| Formula | Symmetry | System | Method | Remark | Result |
|---|---|---|---|---|---|
| GaSb | - | Bi_Ga | hybrid DFT (HSE06) | - | lowest stable charge state 0.00 e |
| 4H-SiC | - | (Sc_Si–F_i) defect complex, 4H, q = 0, C1 defect symmetry | PBEsol at r²SCAN's lattice | - | bond length r(F–C) in the defect centre 1.430 angstrom |
| amorphous In-Ga-Zn oxide (In:Ga:Zn = 2:1:3) | - | In atom (neighbours O at 2.06, 2.09, 2.16, 2.16 and 2.19 Å; nearest metal Zn at 2.99 Å; 4.42 Å from the defect) at an O vacancy with one H 3.0 Å away (charge 0; as H on metal; the missing O was bonded to 2 In and 2 Zn; the metals nearest to the vacant site are In at 1.8 Å, Zn at 2.1 Å, Zn at 2.1 Å, Zn at 2.5 Å and Zn at 3.4 Å) | DFT (r2SCAN) | a learned potential made the glass; the structure isn't a minimum in HSE06; this form is never the stable one in HSE06 | s-projected atomic spin population (PAW sphere) 0.003 electrons; α minus β p-electron population in the atom's PAW sphere 0.002 electrons; l = 2 spin population in the atom's PAW augmentation sphere 0.001 electrons |
| amorphous InGaZnO4 quenched at 270 K/ps | - | In atom (neighbours O at 2.09, 2.11, 2.20, 2.20 and 2.27 Å; nearest metal Ga at 2.97 Å; 6.0 Å from the defect) at an O vacancy holding one H (charge 0; as H on metal; the missing O was bonded to 2 In, 1 Ga and 1 Zn; nearest metals In at 2.1 Å, Zn at 2.2 Å, In at 2.3 Å, Ga at 3.2 Å and Ga at 3.4 Å) | HSE06 on r²SCAN geometries | a learned potential made the glass; it may ionize in a larger cell; this form is never the stable one in HSE06 | s-projected atomic spin population (PAW sphere) 0.005 electrons; α minus β p-electron population in the atom's PAW sphere 0.001 electrons; l = 2 spin population in the atom's PAW augmentation sphere 0.000 electrons |
| polar o-HfO2 co-doped on the cation sublattice with La (3.12%) and P (3.12%) | - | no applied stress, random alloy modelled by one Hf30LaPO64 SQS, single-domain, axis convention: 1 the longest axis, 3 parallel to P on the fluorite-referenced branch | DFT (PBEsol) | not checked against measurements | elastic tensor component C11 335 GPa; elastic tensor component C22 353 GPa; elastic tensor component C33 353 GPa; elastic tensor component C23 133 GPa; elastic tensor component C13 114 GPa; elastic tensor component C12 132 GPa |
| N vacancy near the heterointerface of Al0.5Ga0.5N grown pseudomorphically on GaN(0001) | - | 3.5 Å inside Al0.5Ga0.5N, measured from interface 1 with the Ga-polar (0001) face of GaN, bonded to 2 Al and 2 Ga | hybrid DFT (HSE06) | one site in one model; this method missed its lab check; includes rebonding | ΔQ (+3/+1) 7.0 amu^½ Å |
| outward diffusion of N at the Si-terminated ZrSi2(021) surface | - | axes c < a < b, the most weakly bound atom of an adsorbed layer of 4.9 N atoms/nm² (3 per cell), with the others left on the surface, from its most stable site 2.58 to 5.16 Å deep to that up to 2.58 Å deep | rev-vdW-DF2 | not checked against measurements; a lower route may have been missed | overall activation barrier Ea (not ZPE-corrected) 0.54 eV; zero-point energy correction to the barrier -0.03 eV; pre-exponential factor k0 of the rate coefficient at 300 °C 1e+13 s⁻¹ |
| diffusive transport of titanium along the Σ3[1-10](112) symmetric tilt GB in tungsten (bcc) | - | - | RPBE | the same calculation in r2SCAN missed its lab check | Ti_W–V_W pair migration barrier along [1-10] 1.63 eV; Ti_W–V_W pair migration barrier along [11-1] 1.56 eV |
| reaction Rh(CH2CHCH2)(CO)2* + H* → Rh(CO)2* + CH3CHCH2* on the Rh(100) surface | - | - | rev-vdW-DF2 | this method puts whole depositions too far uphill | ΔrE for separately adsorbed species 0.05 eV |
| Al(CH3)3Cl(ads) → Al(CH3)2Cl(ads) + CH3(ads) on Ni(111) | - | - | optB88-vdW//rev-vdW-DF2 | the same calculation in rev-vdW-DF2 missed its lab check; a bond is so stretched that an adsorbate may be little more than its pieces; only an estimate, as no saddle converged | activation barrier relative to the adsorbed reactant 0.07 eV |
| alpha-Ga2O3 | R-3c | interstitial Cu, charge +1, no free-carrier scattering, 1e20 defects/cm³, averaged over directions | r²SCAN + T-matrix and Boltzmann transport | this method missed its lab check on dopants that give free carriers; the defect's scattering is probably a little low; rough, as an atom is too loosely held to be harmonic | lattice thermal conductivity reduction at 300 K 18 %; defect-induced thermal resistivity at 300 K 13 m K/kW |
| dissociation of adsorbed TiCl4 into adsorbed TiCl3 and Cl on the H-covered, Al-terminated Al3Ti(110) surface (17.1 H nm⁻²) | - | supercell area of 1.4 nm² | optB88-vdW//rev-vdW-DF2 | the same calculation in rev-vdW-DF2 missed its lab check on clean surfaces' barriers; an adsorbed state may be short-lived; the search may have missed a lower arrangement of the layer | activation barrier relative to the adsorbed reactant 0.11 eV |
| Mo3Si | Pm-3n | Cr3Si prototype, fully relaxed shear in the (001)[110] slip system | DFT (PBEsol) | not checked against measurements | engineering shear strain at peak shear stress 28 % |
| In-Ga-Zn oxide (amorphous, 1:1:4 metal atomic ratio) | - | In atom (bonded to 6 O at 2.09 to 2.24 Å), pristine structure from quench run 5 | DFT (r2SCAN) | such values missed their lab check, which had only other elements; a learned potential made the glass | C_Q(¹¹⁵In) -165 MHz; electric field gradient asymmetry parameter 0.78 |
| SiH2I2* → SiH2I* + I* over RuSi(110) in the CsCl structure type, Ru/Si-terminated, carrying 6.2 CO/nm² | - | supercell area of 0.97 nm² | harmonic transition-state theory on optB88-vdW//rev-vdW-DF2 | the same calculation in rev-vdW-DF2 missed its lab check on clean surfaces' barriers; it may split as it lands; the saddle has no imaginary mode on a rigid slab | lg(k_fwd/s⁻¹) at 200 °C -0.5; lg(k_fwd/s⁻¹) at 300 °C 1.7; lg(k_fwd/s⁻¹) at 400 °C 3.3 |
| a parallel bilayer of MoSi2N4 in AbBcBbA BcCaCcB stacking | - | at +4% biaxial strain, sites lettered from the bottom, anions in capitals | DFT-LDA | not checked against measurements | absolute VBM position (referenced to the vacuum above) -5.029 eV; E_CBM − E_vac (top side) -4.335 eV |